First-principles data

Compound & Case & Method & Remark & Result \\
\hline
O vacancy defect near the polar-face SiO$_{2}$/4H-SiC interface, model no. 3 & 1.1 Å from interface 1 on the amorphous SiO$_{2}$ side, Si-face (0001) 4H-SiC/SiO$_{2}$ interface, bonded to 2 Si atoms & r²SCAN & one site in one model; the same calculation in HSE06 missed its lab check & effective correlation energy U (charge +1) -0.07 eV; effective correlation energy U (charge 0) 2.85 eV \\
vacant Ga site near the interface of pseudomorphic Al$_{0.5}$Ga$_{0.5}$N on GaN(0001) & d = 4.1 Å from interface 1 into Al$_{0.5}$Ga$_{0.5}$N, the Ga face (0001) of GaN against Al$_{0.5}$Ga$_{0.5}$N, 4-fold N coordination & HSE & one site in one model; the defect moves or rebonds away from this site; not converged with the cell's size; this method missed its lab check & effective correlation energy U (charge +3) 0.98 eV \\
C on Hf's site near the interface of amorphous HfO2 on amorphous InGaZn4O7 & 1.2 Å into the amorphous HfO2 from interface 1, at a site bonded to 5 O & HISS & one site in one model; includes a wider rearrangement of the stack; involves a charge at which the stack's own anions bond to each other; the same calculation in HSE06 missed its lab check & effective correlation energy U (charge +1) -1.29 eV \\
oxygen interstitial defect in amorphous In-Ga-Zn oxide of metal composition In:Ga:Zn = 3:1:1 & at the position where it settles into a peroxide moiety at charge 0, one O threefold coordinated by In at 2.26, 2.29 and 2.31 Å, the other twofold at 2.27 and 2.28 Å & HISS & a learned potential made the glass; not checked against measurements, and a related check on crystals missed; a single hole may be bound too weakly; one site in one model; includes a lasting rearrangement of the glass & effective correlation energy U -0.47 eV \\